DFT results

Compound  Symmetry  Method  Result
ZnMgPbF6  P-31c  r2SCAN  nearest neighbours (Mg–F) 1.99 Å; nearest neighbours (Zn–F) 2.03 Å; nearest neighbours (Pb–F) 2.48 Å
Y3Os  Pnma  r2SCAN  nearest neighbours (Y–Os) 2.73 Å
PuLa2Tl3S6  C2/m  r2SCAN+rVV10  nearest neighbours (Pu–S) 2.81 Å; nearest neighbours (La–S) 2.89 Å; nearest neighbours (Tl–S) 3.23 Å
GaAu2CuSc4  R-3m  r2SCAN  nearest neighbours (Sc–Cu) 2.85 Å; nearest neighbours (Sc–Au) 2.86 Å; nearest neighbours (Sc–Ga) 2.91 Å
ZnRu2Y5  I4/mcm  r2SCAN  nearest neighbours (Y–Ru) 2.81 Å; nearest neighbours (Y–Zn) 3.25 Å
C15H15N3OS  P-1  r2SCAN+rVV10  nearest neighbours (H–O) 0.99 Å; nearest neighbours (H–N) 1.02 Å; nearest neighbours (C–H) 1.08 Å; nearest neighbours (C–N) 1.30 Å; nearest neighbours (C–O) 1.34 Å; nearest neighbours (C–C) 1.38 Å
Al2FeHf  Pnma  r2SCAN  nearest neighbours (Fe–Al) 2.41 Å; nearest neighbours (Hf–Fe) 2.64 Å
HfCuNaS3  P21/m  r2SCAN  nearest neighbours (Cu–S) 2.28 Å; nearest neighbours (Hf–S) 2.49 Å; nearest neighbours (Na–S) 2.90 Å
LiCl·2H2O  P21/c  r2SCAN+rVV10  nearest neighbours (O–H) 0.97 Å; nearest neighbours (Li–O) 2.06 Å; nearest neighbours (H–Cl) 2.12 Å
W3VRb2O12  C2/m  r2SCAN+U  nearest neighbours (W–O) 1.86 Å; nearest neighbours (V–O) 1.90 Å; nearest neighbours (Rb–O) 3.10 Å
Al3Zn2  C2/m  r2SCAN  nearest neighbours (Zn–Zn) 2.60 Å; nearest neighbours (Zn–Al) 2.63 Å; nearest neighbours (Al–Al) 2.70 Å
RuCa2F8  C2/m  r2SCAN  nearest neighbours (Ru–F) 1.86 Å; nearest neighbours (Ca–F) 2.24 Å
CsCaAlF6  Imma  r2SCAN  nearest neighbours (Al–F) 1.80 Å; nearest neighbours (Ca–F) 2.21 Å; nearest neighbours (Cs–F) 3.01 Å
ZnY4SeS2  P2/m  r2SCAN  nearest neighbours (Y–S) 2.78 Å; nearest neighbours (Y–Zn) 2.83 Å; nearest neighbours (Y–Se) 2.88 Å
Sn8PdCa4  Pmm2  r2SCAN  nearest neighbours (Pd–Sn) 2.60 Å; nearest neighbours (Sn–Sn) 2.95 Å; nearest neighbours (Ca–Sn) 3.24 Å
PbBa3I2  C2/c  r2SCAN+rVV10  nearest neighbours (Ba–Pb) 3.42 Å; nearest neighbours (Ba–I) 3.57 Å
Na3GaS3O12  R-3  r2SCAN  nearest neighbours (S–O) 1.45 Å; nearest neighbours (Ga–O) 1.95 Å; nearest neighbours (Na–O) 2.29 Å
Mg6Ac2Si3  P-62m  r2SCAN  nearest neighbours (Mg–Si) 2.67 Å; nearest neighbours (Ac–Si) 3.41 Å
Pt15Pd4Ir  P4/mmm  r2SCAN  nearest neighbours (Ir–Pt) 2.75 Å; nearest neighbours (Pt–Pt) 2.75 Å; nearest neighbours (Pd–Pt) 2.77 Å
V4PdPt5  P4/mmm  r2SCAN  nearest neighbours (V–Pt) 2.66 Å; nearest neighbours (Pd–Pd) 2.72 Å; nearest neighbours (Pt–Pt) 2.72 Å; nearest neighbours (V–V) 2.72 Å
FeMnTi2  P4/mmm  r2SCAN  nearest neighbours (Ti–Fe) 2.57 Å; nearest neighbours (Ti–Mn) 2.57 Å
ScHf3Ga12  P4mm  r2SCAN  nearest neighbours (Ga–Ga) 2.78 Å; nearest neighbours (Hf–Ga) 2.78 Å; nearest neighbours (Sc–Ga) 2.78 Å
CsCoF4  I4/mcm  r2SCAN+U  nearest neighbours (Co–F) 1.82 Å; nearest neighbours (Cs–F) 2.90 Å
S2BrCl  P1  r2SCAN+rVV10  nearest neighbours (S–S) 1.93 Å; nearest neighbours (S–Cl) 2.09 Å; nearest neighbours (S–Br) 2.26 Å